Crystal & Symmetry & Case & Theory & Remark & Result \\
\hline
HfEr2S5 & Pnma, #62 & Er vacancy, in the growth that favours it most & r²SCAN with HSE06 band edges & - & formation energy with Fermi level in mid gap 1.15 eV \\
4H-SiC & P63mc & Be on Si's site next to P on C's site & DFT-r2SCAN & - & transition level above valence band (+1/0) -0.05 eV; transition level above valence band (0/-1) 0.44 eV \\
Zn(N3)2 & P21/c & (001) surface, ending in N over N, N (out of 3 N), N, 2 N (out of 3 N), Zn and N & r²SCAN+rVV10 & - & outer atoms move out from slab middle (N) -0.01 Å \\
BaTeS3 & Pnma, #62 & Te vacancy & DFT-HSE06 & - & transition level above valence band (+2/+1) 0.56 eV; transition level below conduction band (+2/+1) 2.13 eV; transition level above valence band (+1/0) 0.78 eV; transition level below conduction band (+1/0) 1.90 eV; transition level above valence band (0/-2) 2.05 eV; transition level below conduction band (0/-2) 0.63 eV \\
FeNb2B2 & P4/mbm, #127 & (100) surface plane, top layer a half-occupied layer of Fe, then B & DFT-r2SCAN & - & moment within spheres of topmost atoms (Fe) 2.82 μB \\
NiMgLa2O6 & R-3, #148 & O vacancy, in the growth that favours it most & r²SCAN with HSE06 band edges & further charges may be stable & formation energy with Fermi level in mid gap 0.75 eV \\
Ca2FeMoO6 & P21/c & (001) surface, ending in 2 O over FeMo, from the bulk band edges & DFT-HSE06 & - & electron affinity 3.74 eV \\
BaCuO2 (barium cuprate) & Cmcm, #63 & (010) surface plane, top layer Ba, then 2 O & DFT-r2SCAN & - & filled surface states above valence top 0.17 eV; tensile surface stress averaged over directions 0.9 N/m \\
Ba6TeSe2S3 & C2/m, #12 & (71-2) surface plane, top layer Ba2SeS (out of Ba6TeSe2S3), then Ba6TeSe2S3, from the bulk band edges & r²SCAN+rVV10 & - & ionization potential 4.36 eV \\
MgGeN2 (magnesium germanium nitride) & Cm, #8 & Ge antisite on the N site, site 2a at 0.2 0 0.09 & r²SCAN with HSE06 band edges & further charges may be stable & transition level above valence band (+2/+1) 0.23 eV; transition level below conduction band (+2/+1) 2.53 eV; transition level above valence band (+1/0) 0.87 eV; transition level below conduction band (+1/0) 1.89 eV; transition level above valence band (0/-1) 2.01 eV; transition level below conduction band (0/-1) 0.74 eV \\
α-platinum dibismuthide & - & (001) surface plane, top layer Bi, then Pt & r²SCAN+rVV10 & - & surface energy 0.87 J/m2 \\
ordered In0.25Ga0.75N & P-43m, #215 & Ga vacancy, in equilibrium with the phases into which the crystal would decompose & r²SCAN with HSE06 band edges & further charges may be stable & formation energy with Fermi level in mid gap 6.00 eV \\